DFT results

Calculations on orthorhombic Sc5CrRu6 (space group Immm) with r2SCAN yield a C11 of 248 GPa, a C12 of 94.5 GPa, a C13 of 133 GPa, a C22 of 285 GPa, a C23 of 98.4 GPa and a C33 of 246 GPa.